Calculated properties

crystal	space group	case	method	remark	result
gas-phase bond fission of SiHFCl yielding SiHF + Cl	-	-	PBE0-D3(BJ)//ωB97X-D3(BJ)	not checked against measurements	bond cleavage energy at 0 K 3.57 eV
Ti₅Si₃	P6₃/mcm	substitutional tantalum on the silicon site, rich conditions defined by equilibrium with the elemental solids or by vacancy formation energies falling to zero, other intermetallic or compound phases disregarded	RPBE on r2SCAN geometries	not checked against measurements	Ta impurity formation energy in the Ti-rich limit, referenced to bulk Ta 1.46 eV; Ta impurity formation energy in the Si-rich limit, referenced to bulk Ta 3.46 eV
a-Si₃N₄ surface bearing 4.3 NH₂ groups and 4.3 NH groups per nm²	-	(cyclopentadienyl)tris(dimethylamido)hafnium adsorbed on a full inhibitor layer of acetylacetone (enol) (bound by Hacac + NH2* → C5H7O2* + NH3; 3.4 per nm²), supercell area 1.16 nm², p_gas = 10 Pa	transition-state theory on optB88-vdW//r2SCAN+rVV10	not checked against measurements; one patch of a glass that a learned potential made; the slab has a lower form; with estimated vibrations	log₁₀ of the equilibrium fractional surface coverage of the undissociated molecule at 250 °C, reactions excluded -9.0
clean Mo(110) surface	-	reaction Mo(NMe2)4 → C8H23MoN4* + H* (by C-H scission; Mo(NMe2)4 = tetrakis(dimethylamido)molybdenum) at a full inhibitor layer of (dimethylamino)trimethylsilane (bound by SiMe3(NMe2) → SiC5H14N* + ½ H2; 2.0 per nm²), supercell area 1.54 nm², p_gas = 10 Pa	transition-state theory on rev-vdW-DF2//r2SCAN+rVV10	not checked against measurements; with estimated vibrations	Arrhenius activation energy of the reaction from the adsorbed state at 250 °C 1.23 eV; log10 k_fwd (k_fwd in s⁻¹, adsorbed reactant) at 250 °C -2.4; common logarithm of the rate coefficient for the reverse process (per second) at 250 °C 8.6; decadic logarithm of the reaction probability per incident molecule at 250 °C -17.0
amorphous InGaZnO4 (cooled at 3 K/ps)	-	O atom (bonded to 2 Ga and 1 Zn; to 2 Ga and 2 Zn without the defect; 3.65 Å from the defect) at an O vacancy holding two H (charge +2; as one H on metal and a hydroxyl; the missing O was bonded to 3 Ga; nearest metals Ga at 1.6 Å, Ga at 2.1 Å, Ga at 2.7 Å, Ga at 2.9 Å and In at 3.4 Å)	r²SCAN	such values missed their lab check; a learned potential made the glass; includes a lasting rearrangement of the glass	¹⁷O quadrupole coupling constant (C_Q) 5.84 MHz; asymmetry ηQ of the quadrupole coupling tensor 0.23
amorphous HfO2 with 6.7 OH per nm²	-	(cyclopentadienyl)tris(dimethylamido)hafnium adsorbed on a full inhibitor layer of trichloro(propyl)silane (bound by Si(nPr)Cl3 + H* → SiC3H7Cl2* + HCl; 2.5 per nm²), 1.19 nm² cell	HSE06-D3(BJ)//r2SCAN+rVV10	not checked against measurements; one patch of a glass that a learned potential made	adsorption energy for molecular (undissociated) adsorption, negative if favourable -0.90 eV
wurtzite GaN	P6₃mc	pair made of a nitrogen vacancy and substitutional arsenic on the nitrogen site, lowest-energy configuration for each charge state	r²SCAN	not checked against measurements	lowest principal elastic dipole moment at charge -1 and EF = Ev (positive sign: defect expands the lattice) 8.1 eV; intermediate principal value of the elastic dipole tensor (positive = expansive) for charge state -1, Fermi level at the VBM 15.1 eV; largest principal value of the elastic dipole tensor in charge state -1 with the Fermi level at the VBM (positive for lattice expansion) 32.7 eV
SiGe (F-43m) with In on 1.56% of the Si sites (3.7×10²⁰ cm⁻³)	-	ordered alloy, periodic array of neutral dopants, at the undoped r2SCAN lattice, no spin-orbit coupling	TASK on r2SCAN geometries	not checked against measurements	undoped-host L-valley offset EL − Ec 0.541 eV; Δ(EL − Ec) of the L conduction valley on doping -0.006 eV